First-principles data

compound  symmetry  functional  formation energy from the elements [eV atom⁻¹]
Zr5Mo2Ge2C6  No. 194  r2SCAN meta-GGA  -0.67
ScAl  No. 166  r2SCAN meta-GGA  -0.41